Simulation summary

crystal; space group; case; theory; result
BiSb3Se2Te4; Cm; sheet, 2 layers; PBE+D3(BJ); cleavage energy Ecl 0.45 J/m^2
C15 ZrV2; Fd-3m; Hf substituting for Zr, 1 in 8; r²SCAN; substitution energy E_sub -0.09 eV
fcc Al (110); -; film 9.9 angstroms in thickness; r²SCAN; N(E) within ~0.2 eV of EF 0.476 states/eV per atom
ordered W0.5Mo0.5; -; film with its surfaces parallel to the (001) planes, film thickness ~9 Å, {110}-oriented with respect to the parent cubic axes; LDA; N(E) within ~0.2 eV of EF 0.796 states/eV per atom